DFT results

According to r²SCAN, AuSn3As2 [Immm] has an As 4s orbital occupancy per atom of 1.7, an occupied As 4s band center relative to the Fermi level of -10.72 eV, an As 4p orbital occupancy per atom of 3.6 and an occupied As 4p band center relative to the Fermi level of -3.19 eV.

According to r2SCAN+U, F5 O7 V6 [P1, No. 1] has a minimum vanadium–oxygen bond distance d_min of 1.77 Å and a minimum vanadium–fluorine bond distance d_min of 2.01 Å.